Computed values

We ran r2SCAN on Mg solute at the Σ13 (431)/[-111] symmetrical tilt grain boundary of bcc Mo (one segregated atom for every 1.01 nm² of boundary) (remark: this method missed its lab check) and found that its segregation energy at the most stable site, relative to a substitutional site in bulk Mo (negative = favorable segregation) is -0.44 eV.